First-principles data

Within B2GP-PLYP-D3(BJ)//ωB97X-D3(BJ), the gas-phase dissociation SnH3(CF3) → SnH3 + CF3 (remark: not checked against measurements) is found to have a 0 K bond dissociation energy of 2.81 eV.